DFT results

tetragonal (P42/nmc) phase of ZrO2 doped with Ca on 6.25% of cation sites, with 3.12% of the O sites vacant for charge compensation, film constrained in plane to the (001) net of the polar phase, biaxially strained by 0%, own lowest-energy orientation, alloy modeled by one Zr30Ca2O62 SQS by r2SCAN+rVV10 (remark: the tetragonal cell is distorted, and is tetragonal only on average) => average Born effective charge of Ca 2.50 e, average Born effective charge of Zr 5.37 e, average Born effective charge of O -2.68 e